Simulation summary

monoclinic RbNa₃Ga₄Se₆ [C2/m, no. 12] / r2SCAN+rVV10 / hole effective mass at 8° from the normal to the ab plane 0.33 m₀ / effective mass of holes in the b direction 1.5 m₀ / valence-band hole effective mass at an angle of 8° to a 2.6 m₀
orthorhombic TbPtGa [Pnma, no. 62] / r²SCAN / shortest Pt–Ga bond length 2.59 angstrom / shortest Tb–Pt bond length 2.91 angstrom
triclinic C₁₀H₁₉NO₆ [P1, no. 1] / HSE / computed direct band gap 6.79 eV / computed fundamental gap including spin–orbit effects 6.71 eV
orthorhombic Ca₂Co [Pnma, no. 62] / r2SCAN+rVV10 / Co 3d orbital occupancy per atom 8.0 / EF-referenced center of mass of the occupied Co 3d partial DOS -2.17 eV
triclinic C₆H₁₀N₆O₄ [P-1, no. 2] / r2SCAN+rVV10 / ΔE_hull 60 meV/atom / cohesive energy Ec 4.74 eV/atom / crystal density 1.74 g cm⁻³
orthorhombic Sr₂CuAl [Amm2, no. 38] / r²SCAN / magnitude of the Al quadrupole coupling constant 3.65 MHz / Al NQR frequency ν_NQR (highest line) 0.986 MHz
orthorhombic GdY₂Mg₃ZnGa₂ [Amm2, no. 38] / r²SCAN / Zn 3d orbital occupancy per atom 10 / EF-referenced center of mass of the occupied Zn 3d partial DOS -7.27 eV / Ga 4s orbital occupancy per atom 1.3 / EF-referenced center of mass of the occupied Ga 4s partial DOS -6.10 eV / Ga 4p orbital occupancy per atom 3.0 / EF-referenced center of mass of the occupied Ga 4p partial DOS -1.51 eV
TlTaOCl4 [C2] / r2SCAN+rVV10 / in-plane conduction-band effective mass 0.68 m₀ / m*_DOS (electrons) 3.0 m₀ / conduction-band effective DOS at room temperature 1.3e+20 cm⁻³ / energy difference between the first and second conduction bands 2.07 eV / effective mass (holes) 0.79 m₀ / in-plane hole effective mass m*h,∥ 0.59 m₀
monoclinic C₁₀H₁₉N₂O₄P [P2₁, no. 4] / r2SCAN+rVV10 / crystal density 1.38 g cm⁻³
M'-lutetium tantalate [P2/c, no. 13] / r²SCAN / Lu 5d orbital occupancy per atom 1.1 / occupied Lu 5d band centre relative to the VBM -2.91 eV / Lu 4f orbital occupancy per atom 14 / occupied Lu 4f band centre relative to the VBM -1.56 eV / Ta 5d orbital occupancy per atom 2.3 / occupied Ta 5d band centre relative to the VBM -3.57 eV
LuOsB4 [Pbam] / r²SCAN (remark: metallic, and in good metals electrons carry most of the heat) / ratio of bulk modulus to shear modulus 1.32 / longitudinal sound velocity 6.65 km/s / transverse speed of sound 4.08 km/s / average speed of sound 4.51 km/s / θD 625 K / minimum lattice thermal conductivity 1.8 W/m-K
orthorhombic Sr₂Zn₃Sn [Fmmm, no. 69] / r²SCAN / hyperbolic bandwidth 0.00 eV / average interband contribution to Im(ε) in the 800–2500 nm range 37